| Compound | Method | Remark | Result |
|---|---|---|---|
| In0.1875Ga0.8125As0.1875Sb0.8125/Al0.125Ga0.875Sb on In0.1875Ga0.8125Sb(001) | HSE06 + spin-orbit coupling | - | electron barrier from the first layer into the second layer 0.347 eV; hole barrier from the first layer into the second layer 0.00521 eV; calculated band gap of the first layer 0.205 eV; calculated band gap of the second layer 0.557 eV |
| β-AlGaO3/β-(Al0.75Ga0.25)2O3 (substrate: β-Al1.25Ga0.75O3(001)) | a dielectric-dependent hybrid + spin-orbit coupling | - | electron barrier from the first layer into the second layer 0.392 eV; calculated band gap of the first layer 6.41 eV; calculated band gap of the second layer 6.97 eV |
| SrTiO3/PbSnO3 on BaTiO3(001) | a dielectric-dependent hybrid + spin-orbit coupling | this method failed a lab check: barrier for electrons | electron barrier from the first layer into the second layer 0.00626 eV |
| In0.75Al0.1875Ga0.0625As/In0.4375Al0.3125Ga0.25As0.875Sb0.125 (substrate: InP(001)) | HSE06 + spin-orbit coupling | - | electron barrier from the first layer into the second layer 0.269 eV; hole barrier from the first layer into the second layer -0.0368 eV; calculated band gap of the first layer 0.765 eV; calculated band gap of the second layer 0.998 eV |
| β-Al0.5Ga1.5O3/β-AlGaO3 on β-Al0.5Ga1.5O3(−201) | a dielectric-dependent hybrid + spin-orbit coupling | - | electron barrier from the first layer into the second layer 0.506 eV; calculated band gap of the first layer 5.55 eV; calculated band gap of the second layer 6.23 eV |
| AlP0.0625Sb0.9375/Al0.3125Ga0.6875Sb on GaSb(001) | HSE06 + spin-orbit coupling | - | electron barrier from the first layer into the second layer -0.145 eV; hole barrier from the first layer into the second layer -0.362 eV; calculated band gap of the first layer 1.49 eV; calculated band gap of the second layer 0.984 eV |
| Si0.8125Ge0.125Sn0.0625/Si0.625Ge0.375 on Ge(110) | HSE06 + spin-orbit coupling | - | electron barrier from the first layer into the second layer 0.0860 eV; hole barrier from the first layer into the second layer -0.0500 eV; calculated band gap of the first layer 0.832 eV; calculated band gap of the second layer 0.867 eV |
| MgZnO (37.5% Mg)/zinc oxide (substrate: In0.375Al0.625N(0001)) | HSE06 + spin-orbit coupling | - | electron barrier from the first layer into the second layer -0.563 eV; calculated band gap of the first layer 3.34 eV; calculated band gap of the second layer 2.48 eV |